{"compound": "Hf2SnS2Se4", "space_group": "P3m1", "method": "rev-vdW-DF2", "formation energy per atom [eV atom⁻¹]": -1.10}